α-gallium(III) nitride, defect pair of substitutional Li on the Ga site and substitutional F on the N site (Li(Ga)–F(N)), charge +1, spin 1/2, about Cs symmetry, nucleus: Ga with 4 N at 1.92 to 1.96 Å, 1.95 Å from the atom with the most spin, mean of 2 alike
functional: HSE06 hybrid DFT
remark: the isotropic part lacks core polarization
Fermi contact term for ⁶⁹Ga: -92.9 MHz
axial hyperfine coupling constant b of ⁶⁹Ga (with A∥ = a + 2b): 0.63 MHz